Computed values

* CoWB (space group Pnma): anisotropic Eliashberg theory in PBEsol Tc obtained by solving the anisotropic Eliashberg equations 0.0 K
* TcMo7 (space group P4/mmm): anisotropic Eliashberg theory in PBEsol Tc obtained by solving the anisotropic Eliashberg equations 10.0 K
* RuRe3Y2 (space group P6_3/mmc): anisotropic Eliashberg theory in PBEsol Tc obtained by solving the anisotropic Eliashberg equations 8.3 K
* BaIn5 (space group P6/mmm): anisotropic Eliashberg theory in PBEsol Tc obtained by solving the anisotropic Eliashberg equations 3.6 K
* Th2AsTe (space group R-3m): anisotropic Eliashberg theory in PBEsol Tc obtained by solving the anisotropic Eliashberg equations 0.0 K
* Bi4ZnLa2 (space group P-4m2): anisotropic Eliashberg theory in PBEsol Tc obtained by solving the anisotropic Eliashberg equations 0.0 K
* Mo2Si (space group I4/mcm): anisotropic Eliashberg theory in PBEsol Tc obtained by solving the anisotropic Eliashberg equations 5.2 K
* AlZr3C4 (space group Pm-3m): anisotropic Eliashberg theory in PBEsol Tc obtained by solving the anisotropic Eliashberg equations 1.0 K
* NiP3 (space group Im-3): anisotropic Eliashberg theory in PBEsol Tc obtained by solving the anisotropic Eliashberg equations 1.7 K
* Hf3Si2 (space group P4/mbm): anisotropic Eliashberg theory in PBEsol Tc obtained by solving the anisotropic Eliashberg equations 0.3 K
* InYCa (space group P6_3/mmc): anisotropic Eliashberg theory in PBEsol Tc obtained by solving the anisotropic Eliashberg equations 0.0 K